DFT results

Formula; Space group; Case; Theory; Remark; Result
anti-bixbyite Zn3N2; -; Co(Zn), 1 out of 24; PBEsol; -; calculated highest occupied to lowest unoccupied eigenvalue gap 0.000 eV
In3GaAs3Sb; Pmm2; neutral Sb vacancy, 32-atom cell; PBEsol; doubtful: the moment doesn't fit the electron count, so bands are partly filled on this k-mesh; calculated highest occupied to lowest unoccupied eigenvalue gap 0.000 eV
MgAl2O4; Cmcm; Ag substituting for Mg, 1 in 10; evGW0@r²SCAN; -; calculated highest occupied to lowest unoccupied eigenvalue gap 3.659 eV
ZnMoN2; P6_3mc; neutral Zn(Mo), simulation box of 32 atoms; HSE06; -; calculated highest occupied to lowest unoccupied eigenvalue gap 0.000 eV
KNa2VO4; I-42m; Hg(Na), 1 out of 8; CAM-B3LYP; -; "calculated highest occupied to lowest unoccupied eigenvalue gap 3.947 eV; M_tot per cell 1 μB; largest local magnetic moment (spin contribution) 0.313 μB"
In2BiSbTe4; P2/m; neutral In(Bi), simulation box of 32 atoms; r²SCAN+D3(BJ); -; calculated highest occupied to lowest unoccupied eigenvalue gap 0.000 eV
Sn3Sb4; P-43m; neutral Sn(i), simulation box of 28 atoms; optB88-vdW; -; calculated highest occupied to lowest unoccupied eigenvalue gap 0.000 eV
Si2GeSn; P1; Sb(Sn) (next to 4 Si), 1 out of 8; PBEsol; -; calculated highest occupied to lowest unoccupied eigenvalue gap 0.000 eV
InGa5P6; P-4m2; neutral Ga(P) (site 2 of 3), simulation box of 24 atoms; PBEsol; -; calculated highest occupied to lowest unoccupied eigenvalue gap 0.000 eV
Cd3ZnSeTe3; Pmm2; Sb substituting for Cd (next to 1 Se and 3 Te), 1 in 12; HSE06; -; "calculated highest occupied to lowest unoccupied eigenvalue gap 0.607 eV; M_tot per cell 1 μB; largest local magnetic moment (spin contribution) 0.341 μB"
InAl3As2Sb2; Cmm2; neutral V(As), simulation box of 32 atoms; r²SCAN+D3(BJ); doubtful: the moment doesn't fit the electron count, so bands are partly filled on this k-mesh; calculated highest occupied to lowest unoccupied eigenvalue gap 0.000 eV
2H-MoTe2; -; Sc(Mo), 1 out of 8; HSE06; -; "calculated highest occupied to lowest unoccupied eigenvalue gap 0.113 eV; M_tot per cell 3 μB; largest local magnetic moment (spin contribution) 0.847 μB"
ilmenite-type ZnSnO3; R-3; Cu(Sn), 1 out of 8; r²SCAN0; -; "calculated highest occupied to lowest unoccupied eigenvalue gap 0.000 eV; M_tot per cell 1 μB; largest local magnetic moment (spin contribution) 0.981 μB"
SnGe14Si; R3m; -; r²SCAN+rVV10; -; calculated highest occupied to lowest unoccupied eigenvalue gap 0.000 eV
MgAuCuO4; Imma; -; HSE06; -; calculated highest occupied to lowest unoccupied eigenvalue gap 1.434 eV
Cd5ZnSe2Te4; P3m1; Sb(Te) (site 2 of 4), 1 out of 16; HSE06; -; calculated highest occupied to lowest unoccupied eigenvalue gap 0.000 eV